Computed values

[TM] (010) HgCd4SeTe4 surface in Cm, film thickness 6.8 Å: valence band maximum below the vacuum level = 5.27 eV
[DFT (PBEsol)] Y8As3PS3 in R-3m, neutral H interstitial, 30-atom cell, from the pure elements: energy of formation = -0.63 eV